Computed values

formula  space group  theory  result
F₉Hg₂K₃Li  P3̄m1, #164  r²SCAN  D(EF) with spin-orbit interaction 0.16 per eV per atom
In₄Mg₅Sn  P4/mmm, #123  r²SCAN  D(EF) with spin-orbit interaction 0.35 per eV per atom
InPt₂Sc₆  Immm, #71  r²SCAN  D(EF) with spin-orbit interaction 0.76 per eV per atom
GaIn₂Pt₉  P4/mmm, #123  r²SCAN  D(EF) with spin-orbit interaction 0.65 per eV per atom
AlHf₂Ir₂Ni₂Zn  P4̄m2, #115  r²SCAN  D(EF) with spin-orbit interaction 0.47 per eV per atom; cohesive energy per atom with spin-orbit coupling (SOC) 5.60 eV/atom
S₂Sb₅Se₅  C2/m, #12  r2SCAN+rVV10  D(EF) with spin-orbit interaction 0.19 per eV per atom
Au₅GaSr  I4̄m2, #119  r²SCAN  D(EF) with spin-orbit interaction 0.30 per eV per atom
Ca₃Cd₂Tl  Cmmm, #65  r²SCAN  D(EF) with spin-orbit interaction 0.54 per eV per atom
PuB₄ (plutonium tetraboride)  P4/mbm, #127  r²SCAN  D(EF) with spin-orbit interaction 0.35 per eV per atom
CoGaHfIr  F4̄3m, #216  r²SCAN  D(EF) with spin-orbit interaction 0.27 per eV per atom
Bi₂In₂SnSr  Pmc2₁, #26  r2SCAN+rVV10  D(EF) with spin-orbit interaction 0.31 per eV per atom
Al₂GeSnSr₃  Imm2, #44  r²SCAN  D(EF) with spin-orbit interaction 0.28 per eV per atom